Al2O3 (P63/mmc, No. 194) by LDA => lowest optical phonon frequency at Γ (imaginary shown as negative) 157.1 cm^-1
CuAu-ordered CuAlSe2 (P-4m2) by rVV10 => lowest optical phonon frequency at Γ (imaginary shown as negative) 11.87 cm^-1
ZnRbP (P63/mmc, No. 194) by r2SCAN => lowest optical phonon frequency at Γ (imaginary shown as negative) 56.22 cm^-1
ramsdellite-type TiO2 by PBEsol => lowest optical phonon frequency at Γ (imaginary shown as negative) 50.48 cm^-1
wurtzite-kesterite SnZnAg2S4, under biaxial strain of -0.75% in the (001) plane by r2SCAN => lowest optical phonon frequency at Γ (imaginary shown as negative) 32.19 cm^-1
SnInCu2Ag2 (I4mm, No. 107), fixed Pd2Cu2InSn cell by PBEsol => lowest optical phonon frequency at Γ (imaginary shown as negative) 71.91 cm^-1
AlIn6As6Sb (R3m, No. 160), at 1 GPa by PET-MAD-S 1.6 (machine-learned potential) => lowest optical phonon frequency at Γ (imaginary shown as negative) 23.57 cm^-1
Al3P2Sb (P-4m2, No. 115) by PBEsol => lowest optical phonon frequency at Γ (imaginary shown as negative) 47.94 cm^-1, average κL at 300 K 18.59 W/mK, κL (⊥ c, 300 K) 23.18 W/mK, lattice thermal conductivity (κxx + κyy + κzz)/3 at 300 K with one isotope per element 18.70 W/mK